Ge on Si's site with added H near the interface of nitrided SiO2 on the polar faces of 4H-SiC (3.2 Å into 4H-SiC from interface 1, Si face (0001) of 4H-SiC against nitrided SiO₂) was studied in HISS (remark: one site in one model; shallow levels aren't counted), where its equilibrium charge state for EF = E_VBM of 4H-SiC equals 1 e and its equilibrium defect charge with EF aligned to the bottom of the conduction band of 4H-SiC equals -1 e.